Calculated properties

Q: What does transition-state theory on HSE06-D3(BJ)//r²SCAN+rVV10 give for the reaction AsH3(g) → AsH2* + H* (dissociative adsorption) at the two atoms of one dimer (bare Ge and bare Ge) on clean Ge(001)-(2×1) surface, ε_xx = ε_yy = −1.5% (in-plane supercell area 2.48 nm²) (remark: r2SCAN+rVV10 missed its lab check on barriers)?
A: The log10 of the rate of crossing the barrier in s⁻¹ (from the gas at 1 Torr, per free site, 300 °C) is 3.4, the log10 of the rate of crossing the barrier in s⁻¹ (from the gas at 1 Torr, per free site, 400 °C) is 3.2, the log10 of the rate of crossing the barrier in s⁻¹ (from the gas at 1 Torr, per free site, 500 °C) is 3.1, the log10 of the rate constant of crossing the barrier in s⁻¹ (from the adsorbed state, 300 °C) is 5.7, the log10 of the rate constant of crossing the barrier in s⁻¹ (from the adsorbed state, 400 °C) is 6.7 and the log10 of the rate constant of crossing the barrier in s⁻¹ (from the adsorbed state, 500 °C) is 7.4.

Task: estimate the transition-state theory on RPBE//r²SCAN+rVV10 result for the etch step Cl2(g) → Cl (on a further Si) + Cl (on a further Si), with the surface's Si-Si and Si-Si parted (the first reaction of Cl2 near the Si-Si back bond of (*Si)SiCl3; once the site has reacted with 2 HCl) on mono-H-terminated Si(111), one H per top-layer Si (1.15 nm² slab cell) (remark: r2SCAN+rVV10 missed its lab check on barriers; another bond may react more easily).
Answer: log10 of the rate of crossing the barrier in s⁻¹ (from the gas at 1 Torr, per free site, 25 °C) -15.7, log10 of the rate of crossing the barrier in s⁻¹ (from the gas at 1 Torr, per free site, 250 °C) -7.5 and log10 of the rate of crossing the barrier in s⁻¹ (from the gas at 1 Torr, per free site, 600 °C) -3.0

Q: What does transition-state theory on RPBE//r²SCAN+rVV10 give for the etch step (*O)3Si(SH) + HCl(g) → (*O)2SiCl(SH) + *OH (HCl breaking the Si-O back bond) on (101) surface of α-cristobalite SiO2 with a single-silanol density of 4.9 nm⁻² (A_cell = 1.63 nm²) (remark: r2SCAN+rVV10 missed its lab check on barriers)?
A: The log10 of the rate of crossing the barrier in s⁻¹ (from the gas at 1 Torr, per free site, 25 °C) is -28.7, the log10 of the rate of crossing the barrier in s⁻¹ (from the gas at 1 Torr, per free site, 250 °C) is -15.4 and the log10 of the rate of crossing the barrier in s⁻¹ (from the gas at 1 Torr, per free site, 600 °C) is -8.2.

Q: What does transition-state theory on RPBE//r²SCAN+rVV10 give for the etch step (*N)3Si(NH2) + HF(g) → (*N)2SiF(NH2) + *NH (HF breaking the Si-N back bond, with a neighbouring group of the surface as the proton's relay) on a-Si3N4 with 4.3 NH2/nm² and 4.3 NH/nm² (Si center with Si-N distances of 1.73, 1.73, 1.79 and 1.79 Å before reaction, 1.79 Å bond cleaved, 1.16 nm² simulation cell) (remark: r2SCAN+rVV10 missed its lab check on barriers; a higher saddle may lie on the way; its edge-sharing tetrahedra may be unusually reactive; one patch of a glass that a learned potential made; one site of one small amorphous model; the surface is metastable, as it has a lower form)?
A: The log10 of the rate of crossing the barrier in s⁻¹ (from the gas at 1 Torr, per free site, 250 °C) is -7.7, the log10 of the rate of crossing the barrier in s⁻¹ (from the gas at 1 Torr, per free site, 600 °C) is -4.0, the log10 of the rate constant of crossing the barrier in s⁻¹ (from the adsorbed state, 25 °C) is -14.9, the log10 of the rate constant of crossing the barrier in s⁻¹ (from the adsorbed state, 250 °C) is -3.5 and the log10 of the rate constant of crossing the barrier in s⁻¹ (from the adsorbed state, 600 °C) is 2.5.

Task: estimate the transition-state theory on HSE06-D3(BJ)//r²SCAN+rVV10 result for the reaction Ge2H6(g) → GeH3* + GeH3* (dissociative adsorption) at the two atoms of one dimer (bare Ge and bare Ge) on otherwise H-covered Si0.5Ge0.5(001)-2×1, strained to the lattice of Si (−2.0%) (2.36 nm² cell) (remark: r2SCAN+rVV10 missed its lab check on barriers; one random arrangement of the alloy).
Answer: log10 of the rate of crossing the barrier in s⁻¹ (from the gas at 1 Torr, per free site, 400 °C) -1.2, log10 of the rate of crossing the barrier in s⁻¹ (from the gas at 1 Torr, per free site, 600 °C) -0.6, log10 of the rate of crossing the barrier in s⁻¹ (from the gas at 1 Torr, per free site, 800 °C) -0.1, log10 of the rate of crossing the barrier in s⁻¹ (from the gas at 1 Torr, per free site, 1000 °C) 0.2, log10 of the rate constant of crossing the barrier in s⁻¹ (from the adsorbed state, 400 °C) 4.9 and log10 of the rate constant of crossing the barrier in s⁻¹ (from the adsorbed state, 600 °C) 6.6